1. C20H28N8Na2NiO6 (P-1), (012) surface, ending in H (out of 3 H) over NH (out of CNH), C (out of C2NH2), CH, CNH2 (out of C2NH2), OH, C (out of CNH), C2O, 2 H (out of 3 H) and Na, from the bulk band edges: hybrid DFT (HSE06) VBM depth below vacuum 6.69 eV
2. (110) monoclinic NOTa surface (C2/m), O termination above N, from the bulk band edges: DFT (r2SCAN) VBM depth below vacuum 6.80 eV
3. rock-salt SrSe (Fm-3m), (110) surface, ending in SrSe over SrSe, from the bulk band edges: hybrid DFT (HSE06) VBM depth below vacuum 5.10 eV
4. WOF3 (P212121), (100) surface, ending in F (out of OF) over F, F, W, O (out of OF), OF, W, F, F, F, F, W, OF and OF, from the bulk band edges: r2SCAN+U VBM depth below vacuum 8.22 eV
5. (20-1) monoclinic CuO8P2Sr2 surface (C2/m), Sr termination above O, from the bulk band edges: hybrid DFT (HSE06) VBM depth below vacuum 6.07 eV
6. (010) orthorhombic AlBa2BiS5 surface (Cmc21), S termination above S, from the bulk band edges: r2SCAN+rVV10 VBM depth below vacuum 6.38 eV
7. (110) monoclinic InSTe surface (P21/c), Te termination above 2 S, from the bulk band edges: r2SCAN+rVV10 VBM depth below vacuum 5.06 eV
8. tetragonal SiS2 (I-42d), (112) surface, ending in half a plane of S over S and Si, from the bulk band edges: hybrid DFT (HSE06) VBM depth below vacuum 7.51 eV
9. PrTeCl (P4/nmm), (111) surface, ending in Pr over Te, from the bulk band edges: hybrid DFT (HSE06) (remark: 4f levels left out) VBM depth below vacuum 4.70 eV
10. La2NiMnO6 (P21/c), (010) surface, ending in 2 O over La2NiMnO2, from the bulk band edges: r2SCAN+U VBM depth below vacuum 5.97 eV
11. (010) monoclinic AgAsHgS3 surface (Cc), S termination above Hg, from the bulk band edges: hybrid DFT (HSE06) VBM depth below vacuum 6.51 eV
12. (101) tetragonal Bi2Pt4Sb2Ti3 surface (I-42m), half a plane of Bi termination above Pt, from the bulk band edges: DFT (r2SCAN) VBM depth below vacuum 4.50 eV
13. (101) tetragonal AsB2P surface (I-42d), half a plane of B termination above As, from the bulk band edges: hybrid DFT (HSE06) VBM depth below vacuum 5.40 eV
14. Nb2O5 (P1), (010) surface, ending in O (out of NbO) over Nb (out of NbO2), 2 O (out of NbO2), Nb (out of NbO) and 2 O, from the bulk band edges: hybrid DFT (HSE06) VBM depth below vacuum 6.94 eV; vs experiment: Nb2O5 (phase not stated): ionisation energy 7.79 eV
15. (210) orthorhombic F2KO2P surface (Pnma), F termination above OF, from the bulk band edges: hybrid DFT (HSE06) VBM depth below vacuum 8.59 eV
16. (110) orthorhombic BaSe4SnSr surface (Ama2), Se termination above Se and Se, from the bulk band edges: r2SCAN+rVV10 VBM depth below vacuum 6.24 eV